Simulation summary

Ti5Ge3 (P63/mcm)
functional: DFT-PBE
electronic DOS in a window of about ±0.4 eV centered on the Fermi energy: 0.772 states/eV per atom

hexagonal iron monoantimonide (FeSb) (P6$_{3}$/mmc), moments aligned ferromagnetically
functional: WC
electronic DOS in a window of about ±0.4 eV centered on the Fermi energy: 0.896 states/eV per atom
spin polarization near the Fermi level: -35.29 %
largest atomic spin magnetic moment: 1.232 μB

orthorhombic SrNiO$_{2}$ (Cmcm), ferromagnetic (001) sheets with alternating magnetization
functional: DFT-PBEsol
electronic DOS in a window of about ±0.4 eV centered on the Fermi energy: 0.455 states/eV per atom
largest atomic spin magnetic moment: 0.084 μB
energy with respect to the ferromagnetically initialized state: 13.71 meV per Ni atom

cubic Fe$_{3}$AlH (Pm$\bar{3}$m), non-spin-polarized
functional: PW91
electronic DOS in a window of about ±0.4 eV centered on the Fermi energy: 1.706 states/eV per atom